At the transition-state theory on rev-vdW-DF2//r2SCAN+rVV10 (no better than guessing on published processes) level, the initial uptake of (2,4-dimethylpentadienyl)(ethylcyclopentadienyl)ruthenium after the inhibitor pyridine (100 Pa; a layer with a one-molecule gap in each cell wherever it stays) on bare TiN(100) compared with a-Si₃N₄ terminated by 4.3 NH₂ and 4.3 NH groups per nm² (precursor at 10 Pa) (remark: this method missed its lab check on sticking probabilities; first steps on ideal surfaces, not a film's selectivity; one patch of a glass that a learned potential made; the slab has a lower form; this approach missed its lab check on selectivity; uptake on Si3N4 may be too low; uptake on TiN(100) may be too low) shows a log10 of the uptake rate on TiN(100) over that on Si3N4 (250 °C) of -47.3 and a log10 of the uptake rate on TiN(100) over that on Si3N4 (350 °C) of -40.7.